Calculated properties

r2SCAN+rVV10 predicts that ZrNiAl-type LaPtSn has an elongation of the Wulff shape of 1, an equilibrium crystal shape (ECS) flatness of 1.01, a fraction of the Wulff shape covered by the predominant {hkl} family of 54 %, a mean specific surface energy of the Wulff polyhedron of 1.227 J m-2, a nanoparticle formation energy (size 5 nm) of -0.944 eV/atom and a sphericity of the Wulff shape of 0.96.